{"formula": "Y2InGa3O9(21-30) surface", "sg": "P63cm", "xc": "DFT (r2SCAN)", "surface energy [J/m²]": 1.01}
{"formula": "BaSrHgGe", "sg": "P4/nmm", "xc": "Boltzmann equation in r²SCAN", "share of the lattice thermal conductivity that is tunnelling between modes at 300 K by the Boltzmann equation in r2SCAN [%]": 15.71, "ratio of the best direction's lattice thermal conductivity to the worst's at 300 K by the Boltzmann equation in r2SCAN": 1.23, "lattice thermal conductivity in its worst direction at 300 K by the Boltzmann equation in r2SCAN [W/(m K)]": 0.55, "mean width of the phonons, as a share of their frequency, at 300 K by the Boltzmann equation in r2SCAN [%]": 4.95, "mean lattice thermal conductivity in r2SCAN at 300 K [W/(m K)]": 0.64}
{"formula": "Sr3PbTe4", "sg": "R-3m", "xc": "r²SCAN+rVV10", "net moment [μB per atom]": 0.00}
{"formula": "OsB", "sg": "P-6m2", "case": "(11-20) surface", "xc": "DFT (PBEsol)", "work function [eV]": 5.00}
{"formula": "NdZn2Al2", "sg": "I4/mmm", "xc": "DFT (r2SCAN)", "density [g/cm³]": 5.76, "energy above competing phases [meV/atom]": -49, "states at Fermi level [per eV per atom]": 0.27}
{"formula": "TiP2O7", "sg": "Fdd2", "xc": "r²SCAN+rVV10", "shear modulus [GPa]": 44, "Young's modulus [GPa]": 105}
{"formula": "Ga2IrNb3O12(001) surface", "sg": "P21/c", "xc": "DFT (r2SCAN)", "surface energy [J/m²]": 0.94}
{"formula": "SmVO4", "sg": "P21/c", "case": "temperature: 600", "xc": "r²SCAN+U", "lattice thermal conductivity in its best direction at 600 K by the Boltzmann equation in r2SCAN+U [W/(m K)]": 1.65, "mean lattice thermal conductivity with one isotope of each element at 600 K by the Boltzmann equation in r2SCAN+U [W/(m K)]": 1.52, "share of the heat-carrying phonons' scattering that is by four-phonon collisions at 600 K by the Boltzmann equation in r2SCAN+U [%]": 17.0, "free path beyond which half of the heat is carried at 600 K by the Boltzmann equation in r2SCAN+U [nm]": 4.2, "lattice thermal conductivity along a at 600 K by the Boltzmann equation in r2SCAN+U [W/(m K)]": 1.43, "lattice thermal conductivity along b at 600 K by the Boltzmann equation in r2SCAN+U [W/(m K)]": 1.47}
{"formula": "BaYAlTiO6", "sg": "Cm", "xc": "DD-RSH-CAM with spin-orbit coupling", "calculated band gap [eV]": 4.86}
{"formula": "Sn7Sb2Te2(0001) surface", "sg": "R-3m", "xc": "DFT (PBEsol)", "work function [eV]": 4.13}
{"formula": "MgZn2As2", "sg": "P-3m1", "case": "temperature: 300, bands: hse06, carriers: electrons, doping: 19", "xc": "perturbation theory (r²SCAN)", "electronic permittivity, as AMSET was given it": 12.5}
{"formula": "Y3NbO7", "sg": "C2221", "xc": "HSE06 with independent particles", "Abbe number on HSE06's bands": 36.6, "electronic permittivity by independent particles on HSE06's bands": 3.93, "absorption coefficient at 193 nm on HSE06's bands [per μm]": 43.53}